DFT results

[transition-state theory with Eckart tunneling on ωB97M-V//ωB97X-D3(BJ)] homogeneous gas reaction in which WO₂Cl₂ and GeH₄ swap ligands to yield WH(O)₂Cl and GeH₃Cl (remark: not checked against measurements): log₁₀ of the second-order rate constant (cm³ molecule⁻¹ s⁻¹) in the infinite-pressure limit at 100 °C = -30.3, log₁₀ of the second-order rate constant (cm³ molecule⁻¹ s⁻¹) in the infinite-pressure limit at 200 °C = -26.7, log₁₀ of the second-order rate constant (cm³ molecule⁻¹ s⁻¹) in the infinite-pressure limit at 300 °C = -24.3, log₁₀ of the second-order rate constant (cm³ molecule⁻¹ s⁻¹) in the infinite-pressure limit at 400 °C = -22.6
[transition-state theory with Eckart tunneling on r2SCAN-D4//ωB97X-D3(BJ)] gas-phase addition Mo((CH3)3CN)2Cl2 + NH3 → Mo((CH3)3CNH)((CH3)3CN)(NH2)Cl2 (remark: not checked against measurements; may be far slower at low pressure): log₁₀ of the second-order rate constant (cm³ molecule⁻¹ s⁻¹) in the infinite-pressure limit at 100 °C = -24.1, log₁₀ of the second-order rate constant (cm³ molecule⁻¹ s⁻¹) in the infinite-pressure limit at 200 °C = -22.1, log₁₀ of the second-order rate constant (cm³ molecule⁻¹ s⁻¹) in the infinite-pressure limit at 300 °C = -20.8, log₁₀ of the second-order rate constant (cm³ molecule⁻¹ s⁻¹) in the infinite-pressure limit at 400 °C = -19.7
[transition-state theory with Eckart tunneling on PBE0-D3(BJ)//ωB97X-D3(BJ)] the gas-phase protolysis SiBr4 + CH3CH2OH → SiBr3OCH2CH3 + HBr (remark: the same calculation in ωB97M-V missed its lab check on rates; part of the path wasn't followed, so the barrier may be higher): log₁₀ of the second-order rate constant (cm³ molecule⁻¹ s⁻¹) in the infinite-pressure limit at 100 °C = -22.0, log₁₀ of the second-order rate constant (cm³ molecule⁻¹ s⁻¹) in the infinite-pressure limit at 200 °C = -20.5, log₁₀ of the second-order rate constant (cm³ molecule⁻¹ s⁻¹) in the infinite-pressure limit at 300 °C = -19.5, log₁₀ of the second-order rate constant (cm³ molecule⁻¹ s⁻¹) in the infinite-pressure limit at 400 °C = -18.8
[transition-state theory with Eckart tunneling on ωB97M-V//ωB97X-D3(BJ)] gas-phase reaction of tetracarbonyl(cyclopentadienyl)tantalum with HCl to form TaCl(CO)₄ and cyclopentadiene (remark: this method missed its lab check on rates): log₁₀ of the second-order rate constant (cm³ molecule⁻¹ s⁻¹) in the infinite-pressure limit at 100 °C = -35.7, log₁₀ of the second-order rate constant (cm³ molecule⁻¹ s⁻¹) in the infinite-pressure limit at 200 °C = -31.0, log₁₀ of the second-order rate constant (cm³ molecule⁻¹ s⁻¹) in the infinite-pressure limit at 300 °C = -27.9, log₁₀ of the second-order rate constant (cm³ molecule⁻¹ s⁻¹) in the infinite-pressure limit at 400 °C = -25.7